Relaxed structures from a DFT study of EtOH adsorbed on bare tetragonal W2N(001), of the β-Mo2N type

They can include metastable forms and reference structures, such as a clean host or a free molecule. Learned potentials proposed many of the starting structures, and made any amorphous part.

A slab (C2H6N32OW64), relaxed in r2SCAN+rVV10 with the first 48 atoms held:
105
Lattice="12.1025 0 0 0 12.1025 0 0 0 27" pbc="T T F"
W 3.026 0 5
W 9.077 0 5
W 0 3.026 5
W 6.051 3.026 5
W 3.026 6.051 5
W 9.077 6.051 5
W 0 9.077 5
W 6.051 9.077 5
N 4.538 1.513 5.143
N 10.59 1.513 5.143
N 1.513 4.538 5.143
N 7.564 4.538 5.143
N 4.538 7.564 5.143
N 10.59 7.564 5.143
N 1.513 10.59 5.143
N 7.564 10.59 5.143
W 0 0 5.286
W 6.051 0 5.286
W 3.026 3.026 5.286
W 9.077 3.026 5.286
W 0 6.051 5.286
W 6.051 6.051 5.286
W 3.026 9.077 5.286
W 9.077 9.077 5.286
W 1.513 1.513 6.96
W 7.564 1.513 6.96
W 4.538 4.538 6.96
W 10.59 4.538 6.96
W 1.513 7.564 6.96
W 7.564 7.564 6.96
W 4.538 10.59 6.96
W 10.59 10.59 6.96
N 3.026 0 7.103
N 9.077 0 7.103
N 0 3.026 7.103
N 6.051 3.026 7.103
N 3.026 6.051 7.103
N 9.077 6.051 7.103
N 0 9.077 7.103
N 6.051 9.077 7.103
W 4.538 1.513 7.246
W 10.59 1.513 7.246
W 1.513 4.538 7.246
W 7.564 4.538 7.246
W 4.538 7.564 7.246
W 10.59 7.564 7.246
W 1.513 10.59 7.246
W 7.564 10.59 7.246
N 1.51 7.566 9.036
N 1.513 1.513 9.075
N 7.564 1.513 9.081
W 3.029 3.031 9.143
W 9.083 3.031 9.148
N 4.535 4.541 9.08
N 10.598 4.545 9.076
W 6.047 6.047 9.135
W 0.013 6.064 9.128
N 7.564 7.564 9.072
W 3.01 9.066 9.13
W 9.08 9.078 9.14
N 4.529 10.584 9.077
N 10.592 10.588 9.079
W -0.001 12.098 9.145
W 6.045 12.097 9.149
W 3.03 0.005 9.341
W 9.075 0 9.344
W 6.052 3.025 9.346
W 12.1 3.023 9.341
W 9.075 6.049 9.341
W 6.057 9.083 9.34
W 3.014 6.064 9.356
W 0.008 9.066 9.355
W 4.535 1.52 10.984
W 10.591 1.505 10.982
W 1.496 4.523 10.98
W 7.556 4.542 10.982
W 10.579 7.548 10.982
W 4.559 7.575 10.985
W 1.53 10.601 10.979
W 7.573 10.588 10.984
W 1.511 1.512 11.082
W 7.564 1.515 11.085
W 10.554 4.508 11.084
W 4.526 4.554 11.088
W 1.514 7.565 11.123
W 7.566 7.568 11.079
W 4.576 10.62 11.084
W 10.597 10.583 11.085
N 12.089 6.034 11.302
N 6.058 6.051 11.339
N 3.045 9.09 11.302
N 9.077 9.077 11.35
N 0 0 11.355
N 6.066 0.015 11.37
N 3.025 3.026 11.35
N 9.064 3.011 11.37
O 1.603 7.444 13.317
H 2.525 7.324 13.588
H 1.531 10.195 13.575
H 11.987 8.359 13.854
C 0.884 8.261 14.284
C 1.533 9.601 14.5
H 2.569 9.503 14.833
H 0.82 7.682 15.208
H 0.979 10.165 15.252

A slab (C2H6N32OW64), relaxed in r2SCAN+rVV10 with the first 48 atoms held:
105
Lattice="12.1025 0 0 0 12.1025 0 0 0 27" pbc="T T F"
W 3.026 0 5
W 9.077 0 5
W 0 3.026 5
W 6.051 3.026 5
W 3.026 6.051 5
W 9.077 6.051 5
W 0 9.077 5
W 6.051 9.077 5
N 4.538 1.513 5.143
N 10.59 1.513 5.143
N 1.513 4.538 5.143
N 7.564 4.538 5.143
N 4.538 7.564 5.143
N 10.59 7.564 5.143
N 1.513 10.59 5.143
N 7.564 10.59 5.143
W 0 0 5.286
W 6.051 0 5.286
W 3.026 3.026 5.286
W 9.077 3.026 5.286
W 0 6.051 5.286
W 6.051 6.051 5.286
W 3.026 9.077 5.286
W 9.077 9.077 5.286
W 1.513 1.513 6.96
W 7.564 1.513 6.96
W 4.538 4.538 6.96
W 10.59 4.538 6.96
W 1.513 7.564 6.96
W 7.564 7.564 6.96
W 4.538 10.59 6.96
W 10.59 10.59 6.96
N 3.026 0 7.103
N 9.077 0 7.103
N 0 3.026 7.103
N 6.051 3.026 7.103
N 3.026 6.051 7.103
N 9.077 6.051 7.103
N 0 9.077 7.103
N 6.051 9.077 7.103
W 4.538 1.513 7.246
W 10.59 1.513 7.246
W 1.513 4.538 7.246
W 7.564 4.538 7.246
W 4.538 7.564 7.246
W 10.59 7.564 7.246
W 1.513 10.59 7.246
W 7.564 10.59 7.246
N 1.514 1.519 9.037
W 0.015 0.018 9.143
N 7.566 1.512 9.073
W 3.015 3.018 9.118
W 9.081 3.025 9.144
N 4.532 4.534 9.074
N 10.592 4.536 9.078
W -0.001 6.048 9.142
W 6.042 6.043 9.149
N 1.513 7.566 9.075
N 7.563 7.563 9.081
W 3.029 9.082 9.141
W 9.08 9.081 9.148
N 4.535 10.593 9.079
N 10.598 10.599 9.08
W 6.047 12.099 9.136
W 6.056 3.031 9.341
W 3.028 6.054 9.342
W 9.075 6.053 9.344
W 6.052 9.076 9.345
W 12.1 9.075 9.341
W 9.075 12.1 9.341
W 3.011 0.01 9.356
W 0.009 3.015 9.355
W 4.555 1.53 10.985
W 10.575 1.502 10.981
W 1.534 4.546 10.981
W 7.575 4.538 10.984
W 4.535 7.574 10.984
W 10.591 7.559 10.982
W 1.502 10.566 10.981
W 7.559 10.593 10.981
W 1.493 1.486 11.121
W 7.554 1.514 11.08
W 10.598 4.54 11.083
W 4.571 4.567 11.085
W 1.507 7.551 11.082
W 7.564 7.567 11.085
W 4.53 10.606 11.087
W 10.556 10.557 11.085
N 3.03 3.029 11.29
N 3.024 9.073 11.347
N 6.054 12.101 11.342
N 12.08 12.071 11.324
N 9.076 3.026 11.352
N -0.001 6.05 11.354
N 6.064 6.063 11.367
N 9.062 9.062 11.371
O 1.642 1.41 13.327
H 2.597 1.435 13.489
H 11.094 1.809 13.533
H 0.953 3.314 13.805
C 0.955 2.311 14.25
C 11.663 1.8 14.474
H 11.669 0.781 14.86
H 1.531 2.325 15.176
H 11.137 2.451 15.173

A slab (C2H6N32OW64), relaxed in r2SCAN+rVV10 with the first 48 atoms held:
105
Lattice="12.1025 0 0 0 12.1025 0 0 0 27" pbc="T T F"
W 3.026 0 5
W 9.077 0 5
W 0 3.026 5
W 6.051 3.026 5
W 3.026 6.051 5
W 9.077 6.051 5
W 0 9.077 5
W 6.051 9.077 5
N 4.538 1.513 5.143
N 10.59 1.513 5.143
N 1.513 4.538 5.143
N 7.564 4.538 5.143
N 4.538 7.564 5.143
N 10.59 7.564 5.143
N 1.513 10.59 5.143
N 7.564 10.59 5.143
W 0 0 5.286
W 6.051 0 5.286
W 3.026 3.026 5.286
W 9.077 3.026 5.286
W 0 6.051 5.286
W 6.051 6.051 5.286
W 3.026 9.077 5.286
W 9.077 9.077 5.286
W 1.513 1.513 6.96
W 7.564 1.513 6.96
W 4.538 4.538 6.96
W 10.59 4.538 6.96
W 1.513 7.564 6.96
W 7.564 7.564 6.96
W 4.538 10.59 6.96
W 10.59 10.59 6.96
N 3.026 0 7.103
N 9.077 0 7.103
N 0 3.026 7.103
N 6.051 3.026 7.103
N 3.026 6.051 7.103
N 9.077 6.051 7.103
N 0 9.077 7.103
N 6.051 9.077 7.103
W 4.538 1.513 7.246
W 10.59 1.513 7.246
W 1.513 4.538 7.246
W 7.564 4.538 7.246
W 4.538 7.564 7.246
W 10.59 7.564 7.246
W 1.513 10.59 7.246
W 7.564 10.59 7.246
N 4.541 10.585 9.035
W 0.005 0.007 9.135
N 1.516 1.51 9.081
N 7.556 1.505 9.077
W 3.02 3.019 9.141
W 9.071 3.021 9.149
N 4.537 4.536 9.074
N 10.59 4.538 9.081
W 0.006 6.058 9.149
W 6.053 6.054 9.142
N 1.52 7.57 9.076
N 7.562 7.565 9.08
W 3.038 9.088 9.127
W 9.074 9.076 9.143
N 10.59 10.591 9.072
W 6.038 12.089 9.129
W 9.079 0.002 9.341
W -0.001 3.027 9.346
W 6.056 3.031 9.341
W 3.023 6.048 9.341
W 9.079 6.051 9.345
W 12.095 9.07 9.339
W 6.043 9.09 9.355
W 3.04 12.091 9.355
W 4.553 1.528 10.982
W 10.598 1.509 10.982
W 1.517 4.53 10.983
W 7.563 4.547 10.982
W 4.521 7.551 10.979
W 10.581 7.566 10.984
W 1.492 10.577 10.982
W 7.574 10.605 10.983
W 1.532 1.493 11.092
W 7.599 1.547 11.083
W 4.544 4.547 11.081
W 10.593 4.535 11.085
W 1.479 7.533 11.084
W 7.555 7.575 11.086
W 4.539 10.602 11.121
W 10.586 10.583 11.079
N 6.072 0.019 11.304
N 12.094 -0.001 11.337
N 3.029 3.031 11.343
N 3.013 9.068 11.297
N 9.091 3.042 11.371
N 12.089 6.039 11.369
N 6.054 6.054 11.354
N 9.075 9.078 11.354
O 4.399 10.758 13.314
H 3.599 11.284 13.474
H 3.588 8.95 13.95
H 5.357 9.105 13.972
C 4.42 9.611 14.212
C 4.358 10.071 15.645
H 3.423 10.599 15.849
H 5.193 10.732 15.879
H 4.402 9.206 16.309

A slab (C2H6N32OW64), relaxed in r2SCAN+rVV10 with the first 48 atoms held:
105
Lattice="12.1025 0 0 0 12.1025 0 0 0 27" pbc="T T F"
W 3.026 0 5
W 9.077 0 5
W 0 3.026 5
W 6.051 3.026 5
W 3.026 6.051 5
W 9.077 6.051 5
W 0 9.077 5
W 6.051 9.077 5
N 4.538 1.513 5.143
N 10.59 1.513 5.143
N 1.513 4.538 5.143
N 7.564 4.538 5.143
N 4.538 7.564 5.143
N 10.59 7.564 5.143
N 1.513 10.59 5.143
N 7.564 10.59 5.143
W 0 0 5.286
W 6.051 0 5.286
W 3.026 3.026 5.286
W 9.077 3.026 5.286
W 0 6.051 5.286
W 6.051 6.051 5.286
W 3.026 9.077 5.286
W 9.077 9.077 5.286
W 1.513 1.513 6.96
W 7.564 1.513 6.96
W 4.538 4.538 6.96
W 10.59 4.538 6.96
W 1.513 7.564 6.96
W 7.564 7.564 6.96
W 4.538 10.59 6.96
W 10.59 10.59 6.96
N 3.026 0 7.103
N 9.077 0 7.103
N 0 3.026 7.103
N 6.051 3.026 7.103
N 3.026 6.051 7.103
N 9.077 6.051 7.103
N 0 9.077 7.103
N 6.051 9.077 7.103
W 4.538 1.513 7.246
W 10.59 1.513 7.246
W 1.513 4.538 7.246
W 7.564 4.538 7.246
W 4.538 7.564 7.246
W 10.59 7.564 7.246
W 1.513 10.59 7.246
W 7.564 10.59 7.246
N 10.592 10.588 9.036
W 6.057 0.003 9.143
N 1.507 1.504 9.076
N 7.567 1.509 9.08
W 3.02 3.019 9.149
W 9.073 3.022 9.135
N 4.538 4.538 9.081
N 10.59 4.538 9.072
W 0.001 6.055 9.141
W 6.057 6.057 9.148
N 1.511 7.566 9.079
N 7.57 7.572 9.077
W 3.021 9.076 9.145
W 9.09 9.09 9.129
N 4.539 10.59 9.075
W 12.092 12.088 9.128
W 3.031 0.005 9.341
W 0.006 3.031 9.34
W 6.051 3.027 9.346
W 3.026 6.049 9.344
W 9.075 6.049 9.341
W 6.049 9.075 9.341
W 12.091 9.085 9.355
W 9.09 12.091 9.356
W 4.546 1.51 10.984
W 10.601 1.532 10.984
W 1.511 4.548 10.984
W 7.567 4.531 10.982
W 4.531 7.565 10.982
W 10.574 7.553 10.982
W 1.523 10.607 10.979
W 7.548 10.573 10.98
W 7.581 1.5 11.088
W 1.544 1.552 11.083
W 4.541 4.538 11.085
W 10.594 4.539 11.079
W 7.534 7.529 11.083
W 1.506 7.571 11.085
W 4.537 10.588 11.082
W 10.588 10.587 11.123
N 0.011 0.019 11.298
N 6.051 -0.001 11.35
N 9.077 3.033 11.339
N -0.001 6.051 11.349
N 9.058 9.062 11.304
N 3.041 3.041 11.37
N 6.037 6.039 11.37
N 3.026 9.077 11.355
O 10.476 10.676 13.318
H 1.13 10.667 13.556
H 10.338 11.596 13.586
H 11.436 8.981 13.852
C 11.316 9.979 14.281
C 0.541 10.66 14.484
H 0.421 11.695 14.811
H 10.747 9.904 15.21
H 1.122 10.122 15.236

A slab (C2H6N32OW64), relaxed in rev-vdW-DF2 with the first 48 atoms held:
105
Lattice="12.1522 0 0 0 12.1522 0 0 0 27.1107" pbc="T T F"
W 3.038 0 5.021
W 9.114 0 5.021
W 0 3.038 5.021
W 6.076 3.038 5.021
W 3.038 6.076 5.021
W 9.114 6.076 5.021
W 0 9.114 5.021
W 6.076 9.114 5.021
N 4.557 1.519 5.164
N 10.633 1.519 5.164
N 1.519 4.557 5.164
N 7.595 4.557 5.164
N 4.557 7.595 5.164
N 10.633 7.595 5.164
N 1.519 10.633 5.164
N 7.595 10.633 5.164
W 0 0 5.308
W 6.076 0 5.308
W 3.038 3.038 5.308
W 9.114 3.038 5.308
W 0 6.076 5.308
W 6.076 6.076 5.308
W 3.038 9.114 5.308
W 9.114 9.114 5.308
W 1.519 1.519 6.989
W 7.595 1.519 6.989
W 4.557 4.557 6.989
W 10.633 4.557 6.989
W 1.519 7.595 6.989
W 7.595 7.595 6.989
W 4.557 10.633 6.989
W 10.633 10.633 6.989
N 3.038 0 7.132
N 9.114 0 7.132
N 0 3.038 7.132
N 6.076 3.038 7.132
N 3.038 6.076 7.132
N 9.114 6.076 7.132
N 0 9.114 7.132
N 6.076 9.114 7.132
W 4.557 1.519 7.276
W 10.633 1.519 7.276
W 1.519 4.557 7.276
W 7.595 4.557 7.276
W 4.557 7.595 7.276
W 10.633 7.595 7.276
W 1.519 10.633 7.276
W 7.595 10.633 7.276
N 1.514 1.513 9.119
N 7.598 1.516 9.123
N 4.557 4.556 9.123
N 10.633 4.557 9.115
N 1.517 7.597 9.122
N 7.599 7.6 9.118
N 4.557 10.633 9.118
N 10.635 10.631 9.081
W 6.082 0.003 9.182
W 3.033 3.033 9.187
W 9.11 3.034 9.176
W 0.001 6.079 9.18
W 6.08 6.081 9.187
W 3.034 9.113 9.183
W 9.124 9.124 9.169
W 12.143 12.141 9.171
W 3.042 0.004 9.384
W 0.006 3.045 9.384
W 6.076 3.038 9.389
W 3.038 6.075 9.388
W 9.112 6.074 9.384
W 6.074 9.113 9.385
W 12.141 9.122 9.397
W 9.125 12.141 9.398
W 4.564 1.517 11.046
W 10.642 1.536 11.045
W 1.518 4.565 11.046
W 7.597 4.551 11.045
W 4.55 7.595 11.044
W 10.621 7.585 11.043
W 1.53 10.647 11.039
W 7.579 10.619 11.04
W 1.545 1.549 11.137
W 7.609 1.509 11.143
W 4.559 4.557 11.138
W 10.636 4.559 11.134
W 1.512 7.603 11.139
W 7.569 7.566 11.137
W 4.554 10.633 11.136
W 10.631 10.636 11.176
N 0.012 0.017 11.347
N 9.098 9.101 11.345
N 6.075 -0.001 11.39
N 3.05 3.05 11.407
N 9.114 3.045 11.382
N 0 6.076 11.39
N 6.065 6.066 11.407
N 3.038 9.114 11.393
O 10.477 10.742 13.372
H 10.331 11.673 13.637
H 1.068 10.769 13.737
H 11.427 9.033 13.924
C 11.281 10.03 14.368
C 0.443 10.718 14.648
H 0.296 11.744 15.019
H 10.66 9.932 15.272
H 1.004 10.153 15.407

A slab (C2H6N32OW64), relaxed in vdW-DF2 with the first 48 atoms held:
105
Lattice="12.4571 0 0 0 12.4571 0 0 0 27.7911" pbc="T T F"
W 3.115 0 5.146
W 9.343 0 5.146
W 0 3.115 5.146
W 6.228 3.115 5.146
W 3.115 6.228 5.146
W 9.343 6.228 5.146
W 0 9.343 5.146
W 6.228 9.343 5.146
N 4.671 1.557 5.294
N 10.9 1.557 5.294
N 1.557 4.671 5.294
N 7.786 4.671 5.294
N 4.671 7.786 5.294
N 10.9 7.786 5.294
N 1.557 10.9 5.294
N 7.786 10.9 5.294
W 0 0 5.441
W 6.228 0 5.441
W 3.115 3.115 5.441
W 9.343 3.115 5.441
W 0 6.228 5.441
W 6.228 6.228 5.441
W 3.115 9.343 5.441
W 9.343 9.343 5.441
W 1.557 1.557 7.164
W 7.786 1.557 7.164
W 4.671 4.671 7.164
W 10.9 4.671 7.164
W 1.557 7.786 7.164
W 7.786 7.786 7.164
W 4.671 10.9 7.164
W 10.9 10.9 7.164
N 3.115 0 7.311
N 9.343 0 7.311
N 0 3.115 7.311
N 6.228 3.115 7.311
N 3.115 6.228 7.311
N 9.343 6.228 7.311
N 0 9.343 7.311
N 6.228 9.343 7.311
W 4.671 1.557 7.458
W 10.9 1.557 7.458
W 1.557 4.671 7.458
W 7.786 4.671 7.458
W 4.671 7.786 7.458
W 10.9 7.786 7.458
W 1.557 10.9 7.458
W 7.786 10.9 7.458
W 0.01 0.012 9.292
W 6.239 0.006 9.332
W 0.006 6.237 9.343
N 10.922 10.917 9.349
N 1.552 1.553 9.358
N 7.787 1.552 9.364
W 3.109 3.111 9.421
W 9.333 3.113 9.414
N 4.675 4.675 9.361
N 10.91 4.68 9.358
W 6.224 6.224 9.365
N 1.556 7.79 9.363
N 7.789 7.792 9.363
W 3.114 9.335 9.416
W 9.352 9.352 9.431
N 4.682 10.914 9.36
W 3.124 0.006 9.676
W 0.014 3.131 9.675
W 6.218 3.103 9.681
W 3.099 6.214 9.68
W 9.335 6.217 9.672
W 6.21 9.333 9.672
W 12.41 9.327 9.691
W 9.332 12.416 9.691
W 4.74 1.485 11.337
W 10.977 1.496 11.307
W 1.49 4.737 11.341
W 7.725 4.725 11.329
W 4.725 7.724 11.329
W 10.951 7.701 11.339
W 1.495 10.981 11.302
W 7.689 10.953 11.332
W 7.898 1.636 11.448
W 1.672 1.669 11.442
W 4.603 4.598 11.44
W 10.803 4.567 11.438
W 7.809 7.813 11.435
W 1.618 7.872 11.444
W 4.543 10.784 11.441
W 10.754 10.77 11.48
N 12.447 12.448 11.511
N 6.21 6.21 11.636
N 12.446 6.213 11.586
N 6.213 12.448 11.563
N 9.274 9.277 11.718
N 3.133 3.135 11.753
N 9.339 3.112 11.752
N 3.088 9.318 11.756
O 10.68 11.005 13.737
H 10.444 11.915 13.993
H 0.919 11.259 14.344
H 11.721 9.37 14.393
C 11.468 10.341 14.818
C 0.245 11.146 15.197
H 12.432 12.142 15.559
H 10.787 10.201 15.659
H 0.785 10.628 15.994
